Calculated properties

[HSE06] BeMnSe2 (I-42d, no. 122): theoretical minimum vertical band gap = 3.537 eV, directional harmonic mean hole mass ⟨1/mh*⟩⁻¹ = 0.543 m_e, maximum spin magnetic moment on a single atom = 4.444 Bohr magnetons, optical transition energy (median) = 7.148 eV
[PBEsol] HfZrSnO6 (I4mm): directional harmonic mean hole mass ⟨1/mh*⟩⁻¹ = 0.886 m_e
[AM05] Pt3Pd4 (R3, no. 146): theoretical energy gap = 0.00 eV
[HSE06] La5Ag4Cd (P4/mmm), +2% biaxial strain in the (001) plane: theoretical energy gap = 0.00 eV
[r2SCAN] FeAgCu2 (I-4m2, no. 119): density of states within about 0.2 eV of the Fermi energy = 0.508 states/eV per atom, average electron speed at the Fermi level = 5.056 10⁵ m/s, spin polarisation in the vicinity of the Fermi level = -47.06 %, maximum spin magnetic moment on a single atom = 3.259 Bohr magnetons, μ_orb of the most magnetic element = 0.062 Bohr magnetons
[PBEsol] Cd4MgS4Te (Imm2, no. 44): Debye temperature from elastic wave velocities = 211.1 K
[PBEsol+DMFT] Sc2IrCo (P4/mmm), P4/mmm order with 67% unlike pairs: largest lasting magnetic moment of any d shell in the paramagnetic regime = 0.296 Bohr magnetons, maximum instantaneous local moment of a d shell = 1.443 Bohr magnetons, quasiparticle mass enhancement 1/Z = 1.489
[vdW-DF] CdAg3 (P6_3/mmc, no. 194), under biaxial strain of -1.5% in the (0001) plane: theoretical energy gap = 0.00 eV
[OFR2] Mg3TeSe2 (Immm, no. 71), under biaxial strain of -2% in the (010) plane: effective mass of electrons = 0.28 m_e
[PET-OMAD-S (machine-learned potential)] MgHg2S3 (P-3m1, no. 164): bulk modulus K = 73 GPa
[PET-OMat-S (machine-learned potential)] MnRh5Cu2 (I4/mmm, no. 139), (100)-plane biaxial strain: +1.6%, cell clamped out of plane: energy difference ΔE with respect to the unstrained lattice = 8.161 meV per atom, mean in-plane stress (negative in compression) = 6.121 GPa
[r2SCAN] Hf6Co4Si3Ge3 (Amm2, no. 38): density of states within about 0.4 eV of the Fermi energy = 0.679 states/eV per atom